[DFT (PBEsol)] RbLiAg2Te2 (space group P-3m1) (remark: doubtful: the cell is unstable against strain in DFT): C11 = 61.04 GPa, C12 = 31.67 GPa, C13 = 14.34 GPa, C33 = 42.68 GPa, C44 = -13.50 GPa
[PET-MAD-S 1.6 (machine-learned potential)] CuLaAs2 (space group R-3m): C11 = 40.35 GPa, C12 = 153.2 GPa, C13 = 53.48 GPa, C33 = 141.1 GPa, C44 = -135.9 GPa
[DFT (PBEsol)] Ni2AuGa (space group Fm-3m) (remark: doubtful: the cell is unstable against strain in DFT): C11 = 174.9 GPa, C12 = 193.5 GPa, C44 = 45.77 GPa
[SevenNet-l3i5 (machine-learned potential)] RhSrCl6 (space group R-3m) (remark: doubtful: it relaxed to a cell whose proportions differ from the given one's by over 8%): C11 = 12.55 GPa, C12 = 7.48 GPa, C13 = 10.91 GPa, C33 = 52.62 GPa, C44 = 6.62 GPa
[rVV10] thallium tin trichloride (space group R-3): C11 = 22.40 GPa, C12 = 18.20 GPa, C13 = 9.85 GPa, C33 = 15.44 GPa, C44 = 2.50 GPa
[hybrid DFT (HSE06)] Ru5Ge (space group P-3m1) (remark: doubtful: the cell is unstable against strain in DFT): C11 = 365.0 GPa, C12 = 415.6 GPa, C13 = 150.8 GPa, C33 = 514.3 GPa, C44 = 16.74 GPa
[PET-OMat-S (machine-learned potential)] HfIn2N3 (space group P-3m1): C11 = 250.7 GPa, C12 = 80.66 GPa, C13 = 54.24 GPa, C33 = 228.4 GPa, C44 = -8.50 GPa
[MACE-MPA-0 (machine-learned potential)] SbInSe3 (space group R3c): C11 = 33.92 GPa, C12 = 29.28 GPa, C13 = 14.29 GPa, C33 = 40.43 GPa, C44 = 3.18 GPa